Calculated properties

## Cr1 Zn6 [No. 139], substitutional In impurity at the Zn site (site 1 of 2), 1 in 24
vdW-DF-cx results
average DOS within approximately ±0.4 eV of the Fermi level: 0.412 states/eV per atom
spin polarisation in the vicinity of the Fermi level: -6.72 %
total spin magnetic moment of the cell: 0.398 μ_B
largest on-site spin moment: 1.331 μ_B

## Ba1 Cu1 Ir1 Rh1 [No. 160], substitutional In impurity at the Ir site, 1 in 8
r²SCAN results
average DOS within approximately ±0.4 eV of the Fermi level: 0.596 states/eV per atom
spin polarisation in the vicinity of the Fermi level: -26.51 %
largest on-site spin moment: 0.616 μ_B